r2SCAN+rVV10 gives cubic ordered In0.75Ga0.25Sb(331) surface [P-43m] a surface energy σ of 0.67 J/m2.
r2SCAN+D4 gives rhombohedral LaHBr [R-3m] an energy barrier for interlayer sliding of 0.91 meV Å⁻² and a sliding energy barrier (higher value if there are two interlayer gaps) of 0.91 meV Å⁻².
r2SCAN+rVV10 gives rhombohedral barium manganate(V) (Ba3Mn2O8) [R-3m] a largest site-resolved magnetic moment of 1.43 Bohr magnetons, a spontaneous magnetization of 0.00 T and an E(lowest non-FM order) − E(FM) of -3 meV per magnetic atom.
r2SCAN+U gives tetragonal gadolinium bismuth vanadium oxide (GdBiV2O8) [I-4m2] a bulk elastic modulus of 129 GPa.